DFT results

| compound | space group | system | functional | result |
|---|---|---|---|---|
| YTi2O5 | Cc | - | r2SCAN+U | average volume per atom 12.1 Å^3/atom |
| NiCO$_{3}$·5H$_{2}$O | P-1 | - | HSE06 hybrid DFT | calculated minimum vertical gap between the valence and conduction bands 5.44 eV |
| intermetallic Ni$_{2}$Pt$_{3}$ | P-1 | - | r2SCAN meta-GGA | bulk modulus B$_{0}$ 226 GPa |
| BeAlAsTe | R3m | - | r2SCAN+rVV10 | net magnetic moment μ 0.00 Bohr magnetons per atom |
| Sc6Ni8Rh8Si7 | Fm-3m | - | r2SCAN meta-GGA | net magnetic moment μ 0.00 Bohr magnetons per atom |
| C15 Laves phase CeIr$_{2}$ | - | compare: elements | DFT-LDA | volume V calculated within the local density approximation (LDA) 17.46 Å^3/atom; LDA-calculated formation enthalpy ΔH$_{f}$ at 0 K -0.719 eV per atom; largest magnetic moment on any atom from DFT-LDA 0.00 μ_B |
| intermetallic Pd$_{2}$SnBi$_{2}$ | P2$_{1}$/m | - | r2SCAN+rVV10 | net magnetic moment μ 0.00 Bohr magnetons per atom |
| CuAl$_{2}$SbO$_{6}$ | P-1 | - | r2SCAN+rVV10 | ρ$_{calc}$ 5.58 g/cm³; energy relative to competing phases 56 meV/atom; cohesive energy per atom 5.46 eV per atom |